CH₂CH(CH₂)O* → CH₂CHCH₂* + O* on Mo(321)
functional: harmonic transition-state theory on RPBE//rev-vdW-DF2
lg(k_fwd/s⁻¹) at 200 °C: 11.7
lg(k_fwd/s⁻¹) at 300 °C: 11.9
lg(k_fwd/s⁻¹) at 400 °C: 12.2
300 °C reverse rate constant per site at unit coverages, log10(k/s⁻¹): -4.4

RuO(CH₂CHCHCH₂)* → Ru(CH₂CHCHCH₂)* + O* on Ru(10-15)
functional: harmonic transition-state theory on rev-vdW-DF2
remark: this method missed its lab check on barriers; a bond is so stretched that an adsorbate may be little more than its pieces
lg(k_fwd/s⁻¹) at 200 °C: 10.0
lg(k_fwd/s⁻¹) at 300 °C: 10.5
lg(k_fwd/s⁻¹) at 400 °C: 10.8